- Sn2SO2 [Cm]: rev-vdW-DF2 (remark: doubtful: it includes the strain energy of another functional's geometry) formation energy referenced to the C2/m phases of Sn2O3 and Sn2S3 43.19 meV per atom